Simulation summary

- SrCa2Al in P4/mmm, (110) surface, thickness t = 5.3 Å: SevenNet-0 (machine-learned potential) surface energy γ 0.3 J/m2
- BaAg2SiSe2Te2 in Fmm2, bromine substituting for selenium, 1/8 substitution: DFT-HSE06 calculated width of the largest electronic gap close to EF 0.867 eV, calculated E_LUMO − E_HOMO 0.000 eV
- ThNiPb in F-43m: DFT-HSE06 (remark: doubtful: it includes the strain energy of another functional's geometry) E_form -0.7 eV/atom
- Sr2SnI6 in R-3m, bismuth substituting for tin, 1/4 substitution: r²SCAN+D3(BJ)-ATM ΔE_sub 1.2 eV
- Rb3MoSe4 in I-43m: MACE-MPA-0 (machine-learned potential) volume 37 Å³ per atom
- WSeS in P-6m2, neutral sulfur vacancy defect, 24-atom supercell, elemental reference states: PET-OMat-S (machine-learned potential) (remark: doubtful: it includes the strain energy of another functional's geometry) energy of formation 3.2 eV
- Ca4Ga2N in I41/amd, (110) surface, 8.4 Å film: DFT-PBEsol average DOS within approximately ±0.2 eV of the Fermi level 0.423 states/eV per atom
- Sc4PdGa3 in P4/mmm, neutral antisite scandium on the gallium sublattice (site 2 of 2), 32-atom supercell, elemental reference states: DFT-r2SCAN energy of formation 1.7 eV
- NaAg4Cl5 in I4/mmm, (100) surface, 5.8 Å film: DFT-PBEsol (remark: doubtful: the cells may differ in a second way, such as a distortion that only some of them made, so their differences needn't come from the stated change) surface energy γ 0.4 J/m2
- Co4NiCu in P3m1, (11-20) surface, thickness t = 3.7 Å: DFT-PBEsol average DOS within approximately ±0.2 eV of the Fermi level 1.270 states/eV per atom, spin polarisation in the vicinity of the Fermi level -73.40 %, largest local magnetic moment (spin contribution) 1.945 μB
- ScCo in Pm-3m, (110) surface, 6.5 Å film: PBEsol+SOC largest local magnetic moment (spin contribution) 0.181 μB, largest orbital moment magnitude on any atom 0.014 μB
- padmaite (PdBiSe), (001) surface, thickness t = 9.6 Å: MGGAC work function 4.7 eV
- K2NaI3 in Immm, neutral potassium vacancy defect, 30 atoms/cell: TM (remark: doubtful: the moment doesn't fit the electron count, so bands are partly filled on this k-mesh) calculated width of the largest electronic gap close to EF 3.867 eV, calculated E_LUMO − E_HOMO 0.000 eV
- Ca2Au3Zn4Sn in P-4m2, neutral interstitial boron, 30 atoms/cell: DFT-r2SCAN average DOS within approximately ±0.4 eV of the Fermi level 0.373 states/eV per atom
- cubic In2Ge2O7, phosphorus substituting for oxygen (2-fold site), 1/28 substitution: optB88-vdW (remark: doubtful: it includes the strain energy of another functional's geometry) ΔE_sub 6.3 eV
- GdFe2B2 in I4/mmm, (100) surface, thickness t = 7.2 Å: PET-OMat-S (machine-learned potential) surface energy γ 2.3 J/m2